DFT results

Crystal  Space group  Case  Method  Single-axis r.m.s. atomic displacement √⟨u²⟩ of Ag at T = 298 K (r2SCAN meta-GGA) [angstrom]
AcAgOS  P4/nmm  element: Ag  r²SCAN, harmonic  0.150